First-principles data

Q: What does r²SCAN give for ZrAu2Al [P6_3/mmc, no. 194] ((0001) biaxial strain, ε = -2.4%)?
A: The lattice constant a is 4.315 Å, the lattice constant c is 8.985 Å, the density is 11.74 g/cm³, the mean distance to the nearest neighbour is 2.685 Å, the shortest distance from Zr to its first shell of neighbours is 2.871 Å and the longest distance from Zr to its first shell of neighbours is 3.065 Å.

Q: What does PBEsol+DMFT give for Pt5NiAs [P4/mmm, no. 123]?
A: The largest lasting moment of a d shell in the paramagnet is 0.627 μB, the largest instantaneous moment of a d shell is 1.075 μB and the mass enhancement of the quasiparticles is 1.514.